Calculated properties

1. PtOsZr₂ (Amm2): r²SCAN calculated density 12.67 g/cm^3, energy relative to competing phases 159 meV atom⁻¹, atomization energy per atom 7.05 eV/atom, electronic density of states at the Fermi level N(E_F) 0.73 per eV per atom
2. iron(III) selenide (Pmmn): r²SCAN calculated electronic band gap 0.59 eV
3. 4H-silicon carbide: r2SCANh calculated E_g^dir 4.41 eV, calculated density 3.24 g/cm^3, energy relative to competing phases -316 meV atom⁻¹ [experimental value: density 3.16 g/cm³ (4H); SiC (cubic, F-43m): smallest direct gap 6.0 eV (300 K)]
4. MoTaCa₂O₆ (P2₁/m): r2SCAN+U calculated electronic band gap 2.34 eV
5. PrAcI6 (P-6): r²SCAN formation energy per atom -1.74 eV/atom
6. CrLiSi₂O₆ pyroxene (C2/c): r2SCAN+U calculated electronic band gap 3.71 eV
7. NpOsB4 (Pbam): r²SCAN calculated density 12.61 g/cm^3, energy relative to competing phases -33 meV atom⁻¹, atomization energy per atom 6.76 eV/atom, electronic density of states at the Fermi level N(E_F) 0.35 per eV per atom
8. Sn₂Co₃Zr₂ (P4̄m2): r²SCAN (remark: the magnetic order is undecided) net magnetic moment μ 0.00 Bohr magnetons per atom
9. Mo₂FeCdO₈ (P2): r2SCAN+U calculated density 5.71 g/cm^3, energy relative to competing phases 22 meV atom⁻¹
10. MoTaSr₂O₆ (I4/m): r²SCAN calculated density 6.99 g/cm^3, energy relative to competing phases 6 meV atom⁻¹, atomization energy per atom 6.40 eV/atom
11. Be₈O₂N₃F₃ (P3̄m1): r2SCAN+rVV10 net magnetic moment μ 0.00 Bohr magnetons per atom
12. V₂LiBr₆ (Fdd2): r2SCAN+U max. atomic moment 2.52 Bohr magnetons, spontaneous magnetization 0.24 T, energy by which FM order is favored over the best competing order 7.9 meV per magnetic atom
13. barium hexafluorotitanate (R3̄m): HSE formation energy per atom -3.85 eV/atom
14. ZrHfI₄ (P2/m): r2SCAN+rVV10 net magnetic moment μ 0.00 Bohr magnetons per atom
15. H₂SiO (I4̄): r2SCAN+D4 formation energy per atom -1.08 eV/atom
16. YCsS₂ (R3̄m): GW (G0W0@r2SCAN) calculated electronic band gap 3.84 eV
17. BeB3O5F (P1): GGA-PBE calculated E_g^dir 7.64 eV
18. CoMnSb₂ (P3̄m1): r²SCAN net magnetic moment μ 1.09 Bohr magnetons per atom
19. NiCo₃Fe₄ (R3̄m): r²SCAN V/N 11.5 A^3/atom
20. Au₂K₃ (Pnma): GGA-PBE V/N 39.7 A^3/atom
21. CsCl-type AlIr: GGA-PBE calculated density 13.27 g/cm^3, energy relative to competing phases -294 meV atom⁻¹, atomization energy per atom 6.31 eV/atom, electronic density of states at the Fermi level N(E_F) 0.21 per eV per atom [experimental value: density 13.709 g/cm³ (X-ray)]
22. CsV2O5 (Pna21): r2SCAN+U calculated E_g^dir 1.06 eV
23. calcium azide (I422): r²SCAN calculated density 2.24 g/cm^3, energy relative to competing phases 107 meV atom⁻¹, atomization energy per atom 4.57 eV/atom [experimental value: Ca(N3)2 (Fddd): density 2.2 g/cm³]
24. BeRbH₃ (Pm3̄m): r²SCAN bulk elastic modulus 51 GPa